Calculations on ScTi$_4$S$_4$ (Cm) with r2SCAN meta-GGA yield a formation energy per atom of -1.5 eV/atom. With r²SCAN+rVV10, we obtain for K$_4$Zr$_3$Sn$_2$S$_{10}$ (P$\bar{1}$) a formation energy per atom of -1.5 eV/atom. Calculations on sodium vanadium trioxide (Cm) (non-spin-polarized) with r2SCAN meta-GGA yield a formation energy per atom of -2.5 eV/atom. Measurements on NaVO3 (monoclinic, C2/c) find a formation enthalpy of -1145 kJ/mol (298 K). With DFT (PBE), we obtain for half-Heusler TiRuSb (F-43m) a formation energy per atom of -0.4 eV/atom. With r²SCAN+rVV10, we obtain for CuTeCl (Pm) a formation energy per atom of -0.4 eV/atom. With r2SCAN meta-GGA, we obtain for Li8N2Se (I41md) a formation energy per atom of -0.7 eV/atom. With HSEsol, we obtain for LiBi$_4$Br$_5$ (Cm) a formation energy per atom of -0.7 eV/atom. Calculations on LiThZn$_2$Si$_2$ (P$\bar{3}$m1) with DFT (PBE) yield a formation energy per atom of -0.4 eV/atom. Calculations on RbK3S2 (P4mm, tetragonal) with r2SCAN meta-GGA yield a formation energy per atom of -1.2 eV/atom. With r2SCAN meta-GGA, we obtain for RaMn$_2$ThO$_6$ (Pmc2$_1$) a formation energy per atom of -2.9 eV/atom. With r²SCAN+U, we obtain for K$_2$FeAuF$_6$ (I4/mmm) a formation energy per atom of -2.4 eV/atom. Calculations on Al1 I4 Nb1 Se4 (P-1) with r²SCAN+rVV10 yield a formation energy per atom of -0.6 eV/atom. With DFT (PBE), we obtain for rutile nickelous fluoride (P4$_2$/mnm) a formation energy per atom of -1.7 eV/atom. Experiment gives it a formation enthalpy of -2.25 eV/atom (rutile). Calculations on AlMoO$_3$ (R$\bar{3}$) with r2SCAN meta-GGA yield a formation energy per atom of -2.5 eV/atom. Calculations on TlPbP$_2$Se$_6$ (Pc) with r2SCAN meta-GGA yield a formation energy per atom of -0.3 eV/atom. Calculations on Cs$_3$YF$_6$ (R$\bar{3}$) with r2SCAN meta-GGA yield a formation energy per atom of -3.6 eV/atom.